Simulation summary

According to HSE06, an adatom of Na on free-standing monolayer InSe (remark: such sites, shapes and spins missed their lab check) has an out-of-plane height of Na above the monolayer's outer atomic plane in the -1 charge state of 1.83 Å and a Bader (QTAIM) charge of the Na atom, q = -1 of 0.86 e. According to ωB97X-D3(BJ), gaseous AlClI⁻ (singlet, anion of: chloroiodoaluminium) has an E_ZPE of 0.045 eV.